DFT results

PET-OMAD-S+D3(BJ) (machine-learned potential) gives potassium zinc phosphide (K4ZnP2) in C222_1 (+1.5% biaxial strain in the (001) plane) an energy difference ΔE with respect to the unstrained lattice of 1.850 meV/atom and an average in-plane stress (tensile positive) of 0.642 GPa.
PET-OMat-S (machine-learned potential) gives NaCl-type sodium iodide (+2.4% biaxial strain in the (110) plane, other dimensions held) an energy difference ΔE with respect to the unstrained lattice of 4.521 meV/atom and an average in-plane stress (tensile positive) of 0.771 GPa.
MACE-MPA-0+D3(BJ) (machine-learned potential) predicts that perovskite yttrium chromite (+2% biaxial strain in the (100) plane) (remark: not the ground state) has an energy difference ΔE with respect to the unstrained lattice of 8.010 meV/atom and an average in-plane stress (tensile positive) of 5.593 GPa.
PBEsol gives lead cadmium tin telluride (PbCdSnTe3) in Cm (+4.5% uniaxial strain along [100], other dimensions held) an energy difference ΔE with respect to the unstrained lattice of 12.24 meV/atom and a uniaxial normal stress (compression negative) of 2.174 GPa.
rigid-ion Morse (force field) gives orthorhombic gadolinium scandate (+0.8% uniaxial strain along [010]) an energy difference ΔE with respect to the unstrained lattice of 0.496 meV/atom and a uniaxial normal stress (compression negative) of 1.538 GPa.
rigid-ion Morse (force field) predicts that barium zirconium titanium oxide (Ba3ZrTi2O9) in Cmmm (+1.5% uniaxial strain along [100]) has an energy difference ΔE with respect to the unstrained lattice of 2.378 meV/atom and a uniaxial normal stress (compression negative) of 3.738 GPa.
PET-OMat-S+D3(BJ) (machine-learned potential) gives Al1 B1 N1 P1 in P-6m2 (-0.8% biaxial strain in the (0001) plane) an energy difference ΔE with respect to the unstrained lattice of 3.630 meV/atom and an average in-plane stress (tensile positive) of -5.094 GPa.
SevenNet-0 (machine-learned potential) predicts that HfZr2N3 in P-3m1 (+1% biaxial strain in the (0001) plane) has an energy difference ΔE with respect to the unstrained lattice of 2.415 meV/atom and an average in-plane stress (tensile positive) of 3.166 GPa.
Stillinger-Weber (force field) gives Hg5 Se4 Te1 in I-4m2 (+2% uniaxial strain along [001]) an energy difference ΔE with respect to the unstrained lattice of 1.287 meV/atom and a uniaxial normal stress (compression negative) of 0.713 GPa.
MACE-MPA-0 (machine-learned potential) predicts that Fe2P-type palladium silicide (-1% biaxial strain in the (0001) plane) has an energy difference ΔE with respect to the unstrained lattice of 1.294 meV/atom and an average in-plane stress (tensile positive) of -1.458 GPa.
Tersoff (force field) gives 4H-silicon carbide (+1.5% biaxial strain in the (0001) plane) an energy difference ΔE with respect to the unstrained lattice of 8.347 meV/atom and an average in-plane stress (tensile positive) of 8.588 GPa.
GFN1-xTB (tight binding) gives Ge1 Si15 in Amm2 (-1.6% biaxial strain in the (010) plane) an energy difference ΔE with respect to the unstrained lattice of 6.127 meV/atom and an average in-plane stress (tensile positive) of -2.798 GPa.
PBE gives hexagonal lanthanum chloride in P6_3/m (+3.6% biaxial strain in the (0001) plane) an energy difference ΔE with respect to the unstrained lattice of 6.072 meV/atom and an average in-plane stress (tensile positive) of 0.983 GPa.
MACE-MPA-0+D3(BJ) (machine-learned potential) predicts that gold copper indium oxide (AuCuIn2O4) in C2/m (-0.8% uniaxial strain along [100]) has an energy difference ΔE with respect to the unstrained lattice of 0.468 meV/atom and a uniaxial normal stress (compression negative) of -1.264 GPa.
PBEsol predicts that indium aluminum phosphide (In3AlP4) in R3m (+2% biaxial strain in the (0001) plane) has an energy difference ΔE with respect to the unstrained lattice of 8.538 meV/atom and an average in-plane stress (tensile positive) of 2.789 GPa.
PET-OMat-S (machine-learned potential) gives lanthanum yttrium oxide in Cm (+2% biaxial strain in the (001) plane) an energy difference ΔE with respect to the unstrained lattice of 8.381 meV/atom and an average in-plane stress (tensile positive) of 4.222 GPa.
SCAN predicts that β-Sn3N4 in P63/m (-3% biaxial strain in the (0001) plane, other dimensions held) has an energy difference ΔE with respect to the unstrained lattice of 27.88 meV/atom and an average in-plane stress (tensile positive) of -9.153 GPa.
PBE predicts that Zn3PBi in Pmm2 (+2.4% biaxial strain in the (001) plane) (remark: doubtful) has an energy difference ΔE with respect to the unstrained lattice of 4.372 meV/atom.
MACE-MPA-0 (machine-learned potential) gives cubic perovskite barium zirconate (+1.5% biaxial strain in the (001) plane) an energy difference ΔE with respect to the unstrained lattice of 6.571 meV/atom and an average in-plane stress (tensile positive) of 4.403 GPa.
r2SCAN+rVV10 gives h-BN in P63/mmc (-4.5% biaxial strain in the (0001) plane) an energy difference ΔE with respect to the unstrained lattice of 143.5 meV/atom and an average in-plane stress (tensile positive) of -64.10 GPa.
PET-OMAD-S (machine-learned potential) gives cuprite cuprous oxide (+2.4% biaxial strain in the (001) plane, other dimensions held) an energy difference ΔE with respect to the unstrained lattice of 10.50 meV/atom and an average in-plane stress (tensile positive) of 5.271 GPa.
MACE-MPA-0 (machine-learned potential) predicts that ReCrO4 in Immm (+2.25% uniaxial strain along [001]) has an energy difference ΔE with respect to the unstrained lattice of 4.653 meV/atom and a uniaxial normal stress (compression negative) of 5.914 GPa.
LDA gives Mo1 Se1 Te1 in P-6m2 (-2% biaxial strain in the (0001) plane) an energy difference ΔE with respect to the unstrained lattice of 11.27 meV/atom and an average in-plane stress (tensile positive) of -4.310 GPa.
MEAM (force field) predicts that rock-salt titanium nitride in Fm-3m (+3% biaxial strain in the (110) plane, other dimensions held) has an energy difference ΔE with respect to the unstrained lattice of 37.93 meV/atom and an average in-plane stress (tensile positive) of 19.69 GPa.
TPSS gives a two-dimensional crystal of Sb1 Sc1 Se2 Te1 (+0.5% biaxial strain in its plane) an energy difference ΔE with respect to the unstrained lattice of 0.236 meV/atom and an average in-plane stress (tensile positive) of 0.428 N/m.
PBE+D3(BJ) gives S3 Se1 W1 Zr1 in P3m1 (+2.4% biaxial strain in the (0001) plane, other dimensions held) an energy difference ΔE with respect to the unstrained lattice of 15.32 meV/atom and an average in-plane stress (tensile positive) of 4.981 GPa.
MACE-MPA-0 (machine-learned potential) predicts that As2 In5 P1 Sb2 in R3m (+2% biaxial strain in the (0001) plane) has an energy difference ΔE with respect to the unstrained lattice of 7.070 meV/atom and an average in-plane stress (tensile positive) of 1.766 GPa.
PBEsol gives HfGeO4 in Pmn21 (-0.8% biaxial strain in the (001) plane) an energy difference ΔE with respect to the unstrained lattice of 0.872 meV/atom and an average in-plane stress (tensile positive) of -0.899 GPa.
LDA gives Mn6IrPt intermetallic in P-6m2 (+0.5% biaxial strain in the (0001) plane) (remark: doubtful: it includes the strain energy of another functional's geometry) an energy difference ΔE with respect to the unstrained lattice of 8.664 meV/atom.
LDA predicts that WMo intermetallic in Cmmm (+1.6% biaxial strain in the (100) plane) (remark: doubtful) has an energy difference ΔE with respect to the unstrained lattice of 13.02 meV/atom.
PBEsol predicts that Hf2 N2 O1 in Cm (+6.75% shear strain between [010] and [100]) has an energy difference ΔE with respect to the unstrained lattice of 23.99 meV/atom and a shearing stress (τ) of 9.709 GPa.
PBE predicts that sodium peroxide in P-62m (-2.4% biaxial strain in the (11-20) plane) has an energy difference ΔE with respect to the unstrained lattice of 5.618 meV/atom and an average in-plane stress (tensile positive) of -2.797 GPa.